Computed values

Task: estimate the HSE06 result for Y6Al5InO18 in Cm, no. 8 (remark: doubtful: it includes the strain energy of another functional's geometry).
Answer: enthalpy of mixing ΔH_mix from the P63cm end members YInO3 and YAlO3 -1.481 meV/atom